ZrNCl (R-3m), sheet, 2 layers by PBE+D3(BJ) => cleavage energy E_cl 0.29 J/m^2
Ti3VCo8Sn4 (Pm-3m) by GGA-PBEsol (remark: doubtful: the smearing may have much effect on the result) => magnetization M 0.55 μ_B/atom
Sc2GaBAl4N8 (I-4m2) by GGA-PBEsol (remark: doubtful) => harmonic average of the effective mass of holes over crystal directions 2.463 m_e
trigonal Hf2Zr3NbN6 (No. 156), vanadium atom occupying a Nb lattice site, 1/4 substitution by SevenNet-l3i5 (machine-learned potential) => energy of substitution 1.00 eV
trigonal WMoS2Se2 (No. 156), Bi atom occupying a Se lattice site (BiSe) (site 1 of 4), 1/12 substitution by vdW-DF-cx (remark: doubtful) => total magnetic moment per cell 0.002 μ_B, max. atomic spin moment m_s 0.000 μ_B
ferroelectric orthorhombic hafnia (100), slab thickness = 5.2 Å by LDA (remark: doubtful: it includes the strain energy of another functional's geometry) => surface formation energy 1.70 J/m^2
zirconium ditelluride (ZrTe2), atomically thin sheet by PW91 => work function φ 4.84 eV
tetragonal LaVO4 (I41/amd), (110) surface, 5.3 Å film by LDA => electron affinity (EA) 4.13 eV
β-Si3N4 (P63/m) by PBE+D3 => computed largest energy gap near the Fermi level 4.257 eV, computed energy gap between occupied and unoccupied states 4.257 eV [experiment: Si3N4 (amorphous): band gap 5.0 eV (stoichiometric)]
In3PAsSb (Cm), (010) surface, 4.4 Å film by r²SCAN => electron affinity (EA) 3.52 eV
monoclinic Bi2P2S3 (No. 12) by r²SCAN (remark: doubtful: the cells may differ in a second way, such as a distortion that only some of them made, so their differences needn't come from the stated change) => electronic density of states near the Fermi level (within about 0.4 eV) 0.265 states/eV per atom
orthorhombic InGaN2 (010) (No. 26), slab thickness = 5.8 Å by PBE+D3 => ionization potential 5.20 eV